Simulation summary

- Sr2AgMg (space group P4/mmm), on the lattice of Sr2AgZn: DFT (PBEsol) (remark: doubtful) mean Fermi velocity 4.271 10⁵ m/s
- MoZr (space group No. 129): DFT-LDA (remark: doubtful) mean Fermi velocity 3.571 10⁵ m/s
- AlZn3 (space group No. 65): LDA (VWN) mean Fermi velocity 13.73 10⁵ m/s
- AlGeS2 (space group No. 166), same cell size and shape as AlSnS2: DFT (PBEsol) mean Fermi velocity 4.678 10⁵ m/s, Drude plasma energy (mean over directions) 3.701 eV, Drude plasma energy (in the basal plane) 4.001 eV, Drude plasma energy (along c) 3.014 eV, resistivity times mean free path, ρλ (mean over directions) 23.31 10⁻¹⁶ Ω m², resistivity times mean free path, ρλ (in the basal plane) 20.05 10⁻¹⁶ Ω m²
- Zn2PtAg (space group P4/mmm): r2SCAN+SOC (remark: doubtful) mean Fermi velocity 9.859 10⁵ m/s
- SrLa (space group P4/nmm), on the lattice of CaLa: DFT-LDA (remark: doubtful) mean Fermi velocity 2.296 10⁵ m/s
- InGe (space group No. 227): hybrid DFT (HSE06) (remark: doubtful) mean Fermi velocity 9.537 10⁵ m/s
- SrSbAs (space group No. 156): TASK (remark: doubtful) mean Fermi velocity 6.908 10⁵ m/s
- GaCuNi2 (space group No. 123): DFT (PBEsol) (remark: doubtful) mean Fermi velocity 3.810 10⁵ m/s
- TaGe (space group Cmcm): MS-B86bl (remark: doubtful) mean Fermi velocity 3.877 10⁵ m/s
- B2 PdMn, shear strain of +5.4% between the [110] and [001] directions: rVV10 (remark: not the ground state; doubtful) mean Fermi velocity 4.798 10⁵ m/s
- AlInTaHf (space group No. 99): hybrid DFT (HSE06) (remark: doubtful) mean Fermi velocity 5.128 10⁵ m/s